First-principles data

The band of the symmetric Ga-C stretch of CH2 bonded to C and Ga (2 modes per cell) at the reacting site after the step O-H* + GaEt3 → O-GaEt2* + C2H6 on hydroxylated monoclinic HfO2(-111), with 2.3 terminal OH and 2.3 bridging OH per nm² (1.3 nm² cell) was studied in rev-vdW-DF2 (remark: not checked against measurements; the product may have lower forms; less sure, as it couples to atoms that were held), where its infrared intensity per cell for polarization perpendicular to the surface equals 16 km/mol.

Within HISS + one-dimensional multiphonon theory with HSE06 coupling, N_O in theta-Al2O3 (O site in a shell of 3 Al, mean radius 1.79 Å, charge states 0 and -1 with net moments of 1 μB and 0 μB respectively, the -1 state being metastable) (remark: other routes probably dominate; such values missed their lab check badly, and real capture can be far faster) is found to have a hole capture cross section by direct multiphonon emission at room temperature for the defect in charge state -1 of 6.9e-22 cm².